Computed values

CeAsO₃ (P2₁/c) / r2SCAN+U / B/G ratio: 2.34 / longitudinal sound velocity v_L: 4.93 km/s / speed of sound (transverse waves): 2.57 km/s / average sound velocity: 2.88 km/s / Debye temperature T_D: 352 K / κ_ph,min: 0.95 W m-1 K-1
Ni₃P₂O₈ (P1̄) / r2SCAN+U / modulus of rigidity: 42.5 GPa / Young's modulus: 111 GPa / negative ratio of transverse to axial strain: 0.31 / volumetric mass density: 4.28 g/cm^3 / inverse volume compressibility: 92.1 GPa / A_U: 2.5
KRbPoSe₄ (Cm) / r2SCAN+rVV10 / NN Se–Se separation: 2.39 Å / minimum polonium–selenium bond distance d_min: 2.89 Å / minimum potassium–selenium bond distance d_min: 3.42 Å / minimum rubidium–selenium bond distance d_min: 3.43 Å
La₄CBi₂ (I4/mmm) / r2SCAN+rVV10 / CIELAB lightness L*: 68 / CIELAB red-green coordinate a*: -5 / CIELAB b* (+ yellow, − blue): 1 / chroma C*: 5
InMg₃Y₂ (Fmmm) / r2SCAN / elastic constant C11: 74.1 GPa / elastic constant C12: 27.9 GPa / elastic constant C13: 28.6 GPa / elastic constant C22: 104 GPa / elastic constant C23: 22.5 GPa / elastic constant C33: 106 GPa
SnZn₅Ir₆ (Immm) / r2SCAN / optical reflectivity R at 450 nm: 46 % / optical reflectivity R at 550 nm: 46 % / optical reflectivity R at 633 nm: 43 % / optical reflectivity R at 650 nm: 43 %
Ga₄Ba₃Ge₂ (C2/m) / r2SCAN / (ρλ)_max (worst transport axis): 63.6 ×10⁻¹⁶ Ω m²
Ti₃SrRa₂O₉ (Cmm2) / r2SCAN shifted to the HSE06 gap / direct absorption onset at α = 1 μm⁻¹: 3.85 eV / calculated excess of the optical onset over the energy gap: 0.49 eV / direct absorption onset at α = 10 μm⁻¹: 4.12 eV / direct absorption coefficient at 589 nm: 0.00 per μm / η_max of an ideal 0.5 μm thick solar cell (direct transitions only): 0.5 %